Calculated properties

Calculations on Si(001) + 3 O + 3 H (structure 21842a) with PBEsol yield an E_rel (start = 0) of -2.56 eV.
Calculations on HfO2: monoclinic HfO2 with 1 F and 2 H added, in charge state +1, structure bdf682 with PBEsol yield an E_rel (start = 0) of -0.04 eV.